Relaxed structures from a DFT study of Ge on P's site at the B core of the 30° Shockley partial in BP (F-43m)

They can include metastable forms and reference structures, such as a clean host or a free molecule. Learned potentials proposed many of the starting structures, and made any amorphous part.

The defect in the dipole's cell (B288GeP287, charge +1), relaxed in r2SCAN:
576
Lattice="17.1489 -15.7539 0.7958 16.2748 15.7539 -0.6512 0 0 12.8304" pbc="T T T"
B 10.006 5.538 -0.21
P 10.006 7.523 -0.243
B 11.876 8.182 -0.158
B 22.995 8.187 -0.199
P 13.771 4.905 -0.102
P 19.334 4.911 -0.079
B 15.624 5.56 -0.081
B 21.171 5.575 -0.12
P 15.606 7.524 -0.097
P 21.154 7.528 -0.135
B 17.46 8.176 -0.092
P 17.465 10.139 -0.074
P 11.89 10.161 -0.145
B 13.766 10.804 -0.084
B 19.315 10.79 -0.091
P 17.545 2.288 -0.008
B 13.82 2.941 -0.046
B 19.379 2.95 -0.03
P 13.821 12.772 -0.022
P 19.339 12.753 -0.042
B 15.689 13.428 0.004
P 10.335 -0.368 0.145
P 15.796 -0.334 0.088
B 12.129 0.312 0.076
B 17.629 0.325 0.072
B 10.367 -2.344 0.241
B 21.449 -2.291 0.233
P 23.418 -5.559 0.367
B 8.578 -5.026 0.375
P 8.579 -3.114 0.371
P 25.278 -2.874 0.431
P 6.72 -5.629 0.464
B 25.289 -4.879 0.453
B 4.903 -2.349 0.568
B 27.203 -2.258 0.713
P 4.953 -0.354 0.697
B 3.169 0.331 0.776
P 32.956 -0.337 0.908
B 31.138 0.342 0.949
P 3.361 2.308 0.951
B 5.262 2.949 1.028
P 27.356 -0.283 1.075
P 5.304 4.918 1.1
B 27.596 3.038 1.226
P 27.62 4.978 1.256
B 7.187 5.545 1.256
B 9.071 8.202 1.325
P 9.145 2.236 1.43
P 25.765 2.41 1.425
P 10.964 4.893 1.426
B 23.924 5.628 1.387
P 23.92 7.563 1.385
B 11.004 2.923 1.491
B 22.126 2.984 1.53
P 16.559 4.906 1.534
P 22.097 4.94 1.479
B 12.826 5.556 1.482
B 18.404 5.562 1.525
P 12.814 7.527 1.462
P 18.385 7.522 1.509
B 14.677 8.178 1.503
B 20.229 8.176 1.481
P 14.689 10.145 1.521
P 20.229 10.13 1.495
B 16.55 10.798 1.54
P 7.671 -0.542 1.595
P 14.765 2.286 1.584
P 20.307 2.3 1.581
B 16.608 2.943 1.584
P 16.593 12.764 1.595
B 18.448 13.423 1.589
P 14.969 -13.43 1.744
B 16.824 -12.769 1.738
P 13.029 -0.344 1.714
P 18.564 -0.331 1.691
P 24.063 -0.281 1.713
B 9.383 0.289 1.715
B 14.861 0.323 1.685
B 20.385 0.335 1.674
P 16.868 -10.805 1.801
B 18.729 -10.155 1.82
B 13.187 -10.132 1.849
P 18.745 -8.187 1.847
B 15.036 -7.527 1.841
P 15.021 -5.568 1.833
B 16.865 -4.914 1.825
P 11.29 -2.977 1.847
P 16.818 -2.952 1.783
B 13.114 -2.306 1.789
B 18.658 -2.295 1.785
P 13.192 -8.179 1.869
B 20.608 -7.539 1.89
P 20.6 -5.568 1.876
B 11.321 -4.935 1.885
B 22.462 -4.909 1.937
P 22.425 -2.936 1.878
B 24.284 -2.245 1.949
P 24.353 -8.218 2.031
B 9.496 -7.555 1.968
P 9.49 -5.615 1.973
B 7.648 -2.437 1.962
B 25.755 0.543 1.973
P 26.232 -5.56 2.097
B 5.797 -4.981 2.092
P 5.809 -3.037 2.123
B 28.114 -4.928 2.244
P 28.154 -2.954 2.303
B 6.021 0.294 2.274
B 30.056 -2.316 2.381
P 2.265 -0.344 2.362
B 0.45 0.333 2.402
P 30.245 -0.335 2.538
B 28.47 0.345 2.602
P 6.212 2.256 2.625
P 28.518 2.339 2.762
B 8.131 2.863 2.941
P 8.132 4.864 2.904
B 26.698 5.628 2.879
B 24.835 3.128 2.982
P 24.839 5.028 2.975
B 10.006 5.541 2.993
P 10.005 7.53 2.961
B 11.877 8.182 3.05
B 22.996 8.193 3.013
P 11.963 2.271 3.143
P 23.054 2.34 3.127
P 13.769 4.904 3.108
P 19.335 4.913 3.131
B 15.624 5.559 3.129
B 21.171 5.581 3.089
P 15.607 7.523 3.112
P 21.154 7.533 3.076
B 17.461 8.177 3.117
P 17.469 10.141 3.135
P 11.892 10.158 3.064
B 13.766 10.802 3.126
B 19.322 10.793 3.118
P 17.548 2.29 3.202
B 13.815 2.939 3.165
B 19.38 2.952 3.18
P 13.813 12.77 3.184
P 19.357 12.757 3.165
B 15.684 13.428 3.213
P 17.729 -13.437 3.329
P 15.808 -0.332 3.299
P 21.301 -0.319 3.302
B 12.071 0.311 3.306
B 17.639 0.327 3.285
B 23.085 0.359 3.25
B 14.077 -12.754 3.374
B 19.6 -12.776 3.358
P 14.105 -10.794 3.43
P 19.651 -10.811 3.425
B 15.953 -10.144 3.415
P 15.963 -8.182 3.44
B 17.815 -7.531 3.447
P 17.802 -5.567 3.437
B 14.092 -4.917 3.437
P 14.05 -2.957 3.396
P 19.609 -2.951 3.411
B 15.882 -2.296 3.374
B 21.456 -2.284 3.436
P 10.234 -0.375 3.375
B 21.525 -10.169 3.487
P 10.428 -8.19 3.546
P 21.546 -8.193 3.51
B 12.267 -7.53 3.484
P 12.255 -5.577 3.477
B 19.655 -4.916 3.46
B 10.353 -2.329 3.453
B 23.418 -7.545 3.602
P 23.421 -5.556 3.572
B 8.552 -4.957 3.59
P 8.539 -2.997 3.588
P 25.303 -2.88 3.611
P 6.715 -5.616 3.677
B 25.296 -4.88 3.657
B 4.937 -2.353 3.775
B 27.235 -2.273 3.899
P 5.073 -0.374 3.883
B 25.802 0.537 3.891
B 3.24 0.321 3.96
P 27.488 -0.3 4.143
P 32.953 -0.338 4.136
B 31.144 0.338 4.171
P 3.374 2.302 4.152
B 5.269 2.94 4.226
P 5.309 4.915 4.303
B 27.62 3.041 4.391
P 27.629 4.98 4.448
P 25.8 2.402 4.465
B 7.19 5.544 4.461
B 9.07 8.202 4.532
P 9.118 2.227 4.646
P 10.958 4.887 4.632
B 23.927 5.628 4.601
P 23.922 7.563 4.603
B 10.992 2.915 4.699
B 22.135 2.982 4.729
P 16.56 4.906 4.743
P 22.101 4.939 4.686
B 12.822 5.554 4.691
B 18.405 5.561 4.734
P 12.812 7.526 4.67
P 18.384 7.521 4.719
B 14.676 8.177 4.711
B 20.228 8.174 4.692
P 14.689 10.145 4.729
P 20.226 10.127 4.708
B 16.551 10.798 4.747
P 24.188 -0.272 4.775
P 14.768 2.286 4.791
P 20.314 2.3 4.792
B 16.61 2.944 4.793
P 16.596 12.764 4.798
B 18.452 13.423 4.792
B 16.825 -12.767 4.949
P 13.046 -0.342 4.906
P 18.573 -0.33 4.914
B 14.87 0.323 4.884
B 20.401 0.337 4.893
P 14.972 -13.43 4.951
P 16.869 -10.803 5.009
B 18.729 -10.151 5.029
B 15.039 -7.525 5.049
P 15.023 -5.566 5.041
B 16.867 -4.912 5.033
P 11.293 -2.978 5.048
P 16.821 -2.95 4.99
B 13.117 -2.305 4.993
B 18.663 -2.294 4.992
B 9.276 0.278 4.985
B 13.193 -10.128 5.051
P 13.195 -8.176 5.075
P 18.747 -8.184 5.055
B 20.611 -7.535 5.098
P 20.606 -5.563 5.083
B 11.323 -4.935 5.087
B 22.47 -4.902 5.141
P 22.443 -2.925 5.075
B 24.315 -2.235 5.114
P 24.353 -8.218 5.238
B 9.498 -7.555 5.162
P 9.492 -5.616 5.161
P 26.229 -5.559 5.308
B 5.792 -4.986 5.309
B 7.622 -2.43 5.261
P 5.796 -3.045 5.353
B 28.112 -4.931 5.453
P 28.152 -2.959 5.509
B 5.909 0.311 5.548
B 30.047 -2.316 5.59
P 2.287 -0.345 5.556
B 0.466 0.332 5.602
P 7.612 -0.538 5.664
P 30.197 -0.33 5.75
B 28.39 0.369 5.781
P 6.187 2.269 5.848
P 28.494 2.347 5.955
B 24.887 3.013 6.132
P 8.127 4.867 6.114
B 26.708 5.625 6.076
B 8.12 2.872 6.152
P 24.873 4.969 6.163
B 10.006 5.537 6.198
P 10.006 7.522 6.166
B 22.996 8.186 6.224
P 11.971 2.274 6.346
P 23.084 2.333 6.319
P 13.77 4.906 6.315
P 19.337 4.91 6.34
B 15.624 5.56 6.337
B 21.174 5.574 6.298
P 15.606 7.524 6.321
P 21.155 7.527 6.285
B 11.875 8.182 6.258
B 17.459 8.176 6.326
P 17.465 10.139 6.344
P 11.889 10.161 6.276
B 13.765 10.804 6.333
B 19.315 10.79 6.327
B 23.251 0.391 6.405
P 17.549 2.288 6.412
B 13.819 2.942 6.371
B 19.384 2.949 6.388
P 13.819 12.773 6.387
P 19.339 12.753 6.376
B 15.688 13.428 6.416
P 17.733 -13.438 6.535
P 15.801 -0.333 6.511
P 21.396 -0.321 6.493
B 12.128 0.312 6.493
B 17.636 0.325 6.498
B 14.066 -12.757 6.577
B 19.605 -12.779 6.562
P 14.102 -10.795 6.635
P 19.653 -10.813 6.63
B 15.952 -10.145 6.622
P 15.964 -8.181 6.647
P 17.807 -5.565 6.645
B 14.09 -4.915 6.645
P 14.049 -2.955 6.605
P 19.618 -2.944 6.612
B 15.884 -2.296 6.583
B 21.469 -2.287 6.636
P 10.335 -0.368 6.561
B 21.526 -10.172 6.693
P 10.425 -8.184 6.75
P 21.546 -8.195 6.716
B 12.267 -7.53 6.691
B 17.817 -7.53 6.654
P 12.251 -5.576 6.685
B 19.663 -4.912 6.668
B 10.367 -2.344 6.657
B 23.417 -7.547 6.809
P 23.42 -5.557 6.78
B 8.578 -5.025 6.793
P 8.579 -3.114 6.788
P 25.285 -2.875 6.808
P 6.72 -5.629 6.886
B 25.29 -4.88 6.869
B 4.903 -2.349 6.986
B 27.21 -2.291 7.103
P 4.953 -0.354 7.117
B 3.169 0.331 7.197
P 27.403 -0.324 7.308
P 32.949 -0.339 7.339
B 31.124 0.34 7.373
P 3.36 2.307 7.369
B 5.261 2.948 7.444
P 5.303 4.917 7.516
B 27.622 3.048 7.603
B 25.778 0.543 7.714
P 27.628 4.987 7.655
B 7.186 5.544 7.671
B 9.075 8.192 7.729
P 9.144 2.237 7.845
P 25.799 2.43 7.753
P 10.962 4.895 7.839
B 23.943 5.596 7.796
P 23.929 7.545 7.803
B 11.003 2.925 7.906
B 22.153 2.967 7.933
P 22.11 4.926 7.891
B 12.824 5.558 7.898
B 18.406 5.561 7.941
P 12.811 7.529 7.879
P 18.385 7.521 7.926
B 14.674 8.18 7.919
B 20.23 8.174 7.898
P 14.686 10.148 7.938
P 20.23 10.129 7.912
P 7.672 -0.542 8.011
P 14.765 2.286 8
P 20.328 2.295 7.995
B 16.609 2.943 8
P 16.56 4.905 7.95
B 16.547 10.799 7.956
P 16.587 12.765 8.011
B 18.443 13.423 8.006
P 13.029 -0.343 8.13
P 18.598 -0.331 8.108
P 24.136 -0.305 8.107
B 9.383 0.29 8.131
B 14.86 0.323 8.102
B 20.445 0.334 8.086
P 14.963 -13.43 8.157
B 16.821 -12.77 8.155
P 16.867 -10.805 8.216
B 18.729 -10.155 8.236
P 15.025 -5.566 8.248
B 16.871 -4.911 8.24
P 16.83 -2.949 8.197
B 13.114 -2.306 8.205
B 18.677 -2.294 8.199
B 13.194 -10.13 8.258
P 13.195 -8.176 8.282
P 18.747 -8.186 8.262
B 15.04 -7.525 8.256
B 20.61 -7.538 8.305
P 20.609 -5.564 8.291
B 11.321 -4.937 8.3
P 11.29 -2.978 8.263
P 22.434 -2.928 8.274
B 24.271 -2.233 8.293
P 24.352 -8.22 8.447
B 9.5 -7.56 8.382
P 9.491 -5.618 8.389
B 22.474 -4.907 8.353
B 7.647 -2.437 8.378
P 26.226 -5.579 8.52
B 5.798 -4.982 8.51
P 5.809 -3.038 8.54
B 28.104 -4.926 8.663
P 28.159 -2.947 8.727
B 6.023 0.294 8.69
B 30.047 -2.317 8.785
P 2.259 -0.344 8.783
B 0.439 0.331 8.824
P 30.162 -0.33 8.945
B 28.339 0.396 9.001
P 6.212 2.256 9.041
P 28.49 2.36 9.174
P 8.132 4.865 9.32
B 26.708 5.618 9.291
B 8.13 2.864 9.356
B 24.862 3.041 9.393
P 24.865 4.98 9.39
B 10.006 5.542 9.409
P 10.004 7.53 9.377
B 23.001 8.182 9.427
P 13.768 4.904 9.522
P 19.34 4.909 9.544
B 15.623 5.559 9.543
B 21.179 5.571 9.502
P 15.606 7.524 9.527
P 21.158 7.526 9.489
B 11.873 8.186 9.466
B 17.46 8.177 9.532
P 17.467 10.141 9.549
P 11.885 10.165 9.483
B 13.759 10.808 9.541
B 19.32 10.793 9.532
P 11.962 2.273 9.557
P 17.553 2.288 9.614
P 23.072 2.327 9.551
B 13.814 2.939 9.579
B 19.389 2.947 9.592
P 13.802 12.777 9.602
P 19.355 12.757 9.58
B 15.672 13.429 9.628
P 17.722 -13.439 9.746
P 15.813 -0.333 9.71
P 21.37 -0.326 9.727
B 12.069 0.312 9.72
B 17.648 0.325 9.694
B 23.198 0.377 9.688
B 14.065 -12.756 9.787
B 19.595 -12.779 9.774
P 14.1 -10.794 9.845
P 19.647 -10.815 9.84
B 15.951 -10.146 9.83
P 14.053 -2.958 9.81
P 19.626 -2.947 9.827
B 15.888 -2.296 9.787
P 10.234 -0.375 9.79
B 21.519 -10.175 9.903
P 15.963 -8.182 9.855
P 21.541 -8.203 9.925
B 12.268 -7.534 9.899
B 17.817 -7.531 9.862
P 12.255 -5.58 9.892
P 17.807 -5.565 9.853
B 14.093 -4.918 9.851
B 19.663 -4.913 9.876
B 10.352 -2.33 9.868
B 21.484 -2.288 9.855
P 10.428 -8.196 9.959
B 23.404 -7.557 10.017
P 23.425 -5.577 9.992
B 8.553 -4.96 10.005
P 8.54 -2.999 10.003
Ge 25.299 -2.89 10.024
P 6.718 -5.623 10.091
B 25.29 -4.964 10.08
B 4.936 -2.352 10.19
B 27.283 -2.259 10.331
P 5.073 -0.374 10.297
B 3.241 0.321 10.374
P 32.915 -0.337 10.548
P 27.407 -0.316 10.57
B 31.079 0.342 10.59
P 3.373 2.301 10.567
B 5.268 2.939 10.641
P 5.307 4.913 10.718
B 27.613 3.045 10.829
P 27.623 4.984 10.873
B 7.189 5.542 10.878
B 25.768 0.533 10.977
P 25.788 2.427 10.994
P 10.957 4.89 11.049
B 23.938 5.599 11.02
P 23.927 7.546 11.013
B 9.073 8.194 10.959
P 9.118 2.228 11.062
B 10.991 2.916 11.115
P 22.104 4.929 11.102
B 12.822 5.554 11.105
B 18.405 5.56 11.146
P 12.811 7.527 11.084
P 18.384 7.52 11.131
B 14.675 8.178 11.125
B 20.229 8.173 11.103
P 14.687 10.147 11.143
P 20.227 10.126 11.12
P 14.768 2.286 11.203
P 20.316 2.296 11.206
B 16.61 2.943 11.204
B 22.139 2.972 11.155
P 16.561 4.905 11.155
B 16.549 10.799 11.161
P 16.591 12.765 11.213
B 18.449 13.423 11.205
P 13.045 -0.343 11.318
P 18.578 -0.332 11.316
B 14.87 0.323 11.294
B 20.41 0.333 11.302
P 14.951 -13.43 11.372
B 16.813 -12.771 11.364
P 16.863 -10.806 11.425
B 18.725 -10.154 11.444
B 16.868 -4.913 11.448
P 16.824 -2.951 11.404
B 13.117 -2.306 11.406
B 18.668 -2.296 11.406
P 24.129 -0.318 11.391
B 9.276 0.278 11.399
B 13.191 -10.132 11.47
P 13.193 -8.179 11.492
P 18.745 -8.187 11.471
B 15.038 -7.527 11.464
B 20.608 -7.538 11.513
P 15.022 -5.568 11.456
P 20.607 -5.565 11.5
B 11.323 -4.938 11.501
P 11.293 -2.98 11.462
P 22.437 -2.93 11.518
B 9.499 -7.563 11.577
P 9.493 -5.621 11.575
B 22.471 -4.908 11.559
B 24.269 -2.239 11.637
P 24.352 -8.222 11.654
P 26.224 -5.576 11.722
B 5.792 -4.986 11.72
B 7.622 -2.43 11.675
P 5.796 -3.045 11.765
B 28.102 -4.922 11.871
P 28.155 -2.939 11.943
B 30.04 -2.314 12.022
P 2.283 -0.344 11.962
B 0.459 0.333 12.005
B 5.911 0.311 11.962
P 7.612 -0.538 12.077
P 30.136 -0.325 12.185
B 28.292 0.393 12.278
P 6.188 2.269 12.262
P 28.475 2.357 12.407
P 8.128 4.867 12.53
B 26.7 5.619 12.507
B 8.121 2.872 12.568
B 24.865 3.015 12.646
P 24.861 4.968 12.611
P 11.972 2.274 12.761
P 23.058 2.333 12.764
P 17.73 -13.438 12.947
P 21.339 -0.323 12.928
B 23.151 0.382 12.912
B 14.055 -12.758 13.004
B 19.603 -12.78 12.975
P 19.651 -10.814 13.044
B 15.948 -10.147 13.039
P 14.047 -2.957 13.018
P 19.606 -2.95 13.038
B 15.882 -2.297 12.995
P 14.096 -10.796 13.058
B 21.526 -10.173 13.108
P 15.961 -8.184 13.064
P 21.545 -8.196 13.131
B 12.265 -7.533 13.108
B 17.814 -7.532 13.07
P 12.249 -5.578 13.101
P 17.803 -5.568 13.06
B 14.088 -4.917 13.06
B 19.656 -4.916 13.083
P 10.422 -8.188 13.17
B 23.416 -7.548 13.225
